Simulation summary

[HSE06 on r²SCAN+rVV10 geometries] 180° domain wall on (100) in ferroelectric orthorhombic Pca2_1 HfO2 with Mg substituted for Hf at the wall, tetragonal pattern reversed, polar layers in register, charge -2, defect at (0, 0, 0) in the non-polar parent cell, one defect per 51 Å² of wall, wall moving with O crossing the cation plane (remark: not checked against measurements): activation energy for motion of an equal area of pristine domain wall = 0.097 eV
[LDA on r²SCAN+rVV10 geometries] 180° domain wall on (010) in ferroelectric orthorhombic Pca2_1 HfO2 with N substituted for O at the wall, with the tetragonal pattern kept and the polar layers in register, at -2% biaxial strain across the polar axis, charge -1, defect at (0.25, 0.75, 0.25) of the non-polar parent's cell, 3-fold O site, one defect per 52 Å² of wall, wall moving with oxygen staying in its cation tetrahedron (remark: not checked against measurements; may be far too low, as this method favours a form midway through the step): activation energy for motion of an equal area of pristine domain wall = 0.064 eV